interfacial S in a coherent heterostructure of Cu(111) and two h-BN layers, interfacial solute density of one atom per 0.66 nm², 1:1 surface cells in coincidence at 0°, BN side strained by 0.7% and 0.7% by RPBE+D4 (remark: the same calculation in r2SCAN missed its lab check; an idealized interface, with no sites tried inside the BN) → Rice-Wang embrittlement energy per solute atom, signed negative for embrittlers and positive for cohesion enhancers, solute ending up on the Cu fracture surface -0.45 eV
substitutional N at the O site in a-InGaZnO with In:Ga:Zn = 3:1:1, in place of an O atom that had three In nearest neighbors at 2.03, 2.06 and 2.09 Å by HISS (remark: a learned potential made the glass; not checked against measurements, and a related check on crystals missed; one site in one model) → (+/-) level's depth below the conduction band minimum 0.60 eV, (+/-) level relative to the valence band maximum 2.41 eV
RuO4 adsorbed on fluorinated α-Al2O3(0001), with 15.3 bridging F per nm², coverage 0.73 per nm², intact by RPA+rSE@PBEsol//r²SCAN+rVV10 (remark: not checked against measurements) → adsorption energy, defined as E(adsorbate/surface) − E(surface) − E(free adsorbate) -0.28 eV
isolated neutral Be–Ne atom pair, lowest-lying electronic state obtained by scalar-relativistic r²SCAN → gap from the lowest to the next electron configuration found with the atoms 0.25 Å apart 0.29 eV, gap from the lowest to the next electron configuration found with the atoms 0.3 Å apart 0.44 eV, gap from the lowest to the next electron configuration found with the atoms 0.35 Å apart 0.50 eV, gap from the lowest to the next electron configuration found with the atoms 0.4 Å apart 0.81 eV, gap from the lowest to the next electron configuration found with the atoms 0.45 Å apart 0.68 eV